[DD-RSH-CAM] luzonite Ga3AlAs4 (P-43m), interstitial Zn, an ordered alloy (remark: the guest may have taken a host atom's site): d_NN(Zn–As) at q = 0 = 2.36 Å